Calculations on the etch step (*N)2(*NH)SiF + HCl(g) → (*N)(*NH)SiClF + *NH (HCl breaking the Si-N back bond (to *N)) on (0001) surface of β-Si$_{3}$N$_{4}$ terminated by F (6.0 nm⁻²) and NH (6.0 nm⁻²) (1.50 nm² cell) with r2SCAN+rVV10 yield a zero-point contribution to the adsorption energy of the reactant of 0.04 eV and a zero-point vibrational energy (ZPVE) contribution to the reaction energy from isolated reactants to product of 0.15 eV.
With r2SCAN+rVV10, we obtain for the etch step *GaCl2 + HCl(g) → *GaCl2-Cl + H (on 1 N), where Cl is shared with Ga and Ga (HCl splitting its H-Cl bond) on GaN(0001), with three Cl for every four top Ga atoms (1.05 nm² cell) (remark: the polar slab has an unscreened field) a zero-point energy contribution to the adsorption energy prior to reaction of 0.03 eV and a change in zero-point energy from the separated reactants to the product of 0.15 eV.
Calculations on the reaction O-H* + Cu(hfac)2 → O-Cu(hfac)* + Hhfac (first ligand exchange) on alpha-cristobalite SiO$_{2}$ (101) surface, single silanol coverage 4.9 /nm² (1.63 nm² cell) with r2SCAN+rVV10 yield a ZPE contribution to the adsorption energy of the precursor state before reaction of 0.01 eV and a change in the reaction energy on including ZPE, for separated reactants going to separated products of 0.01 eV.